First-principles data

Within MACE-MPA-0 (machine-learned potential), AuSbO₂ (P2₁/m, No. 11) is found to have a bulk modulus B of 38 GPa.

Within DFT-r2SCAN, MgZrIrIn (F4̄3m, No. 216) is found to have a bulk modulus B of 141 GPa.